Simulation summary

Ga₂Ir₂Ba (#139) was studied in r²SCAN, where its cell volume per atom equals 20.6 Å³/atom.
Within GGA-PBE, a (101)-oriented surface of Ni₂CsSe₂ (#139) (remark: perhaps lowered by a distortion) is found to have a γ_surf of 0.23 J/m2.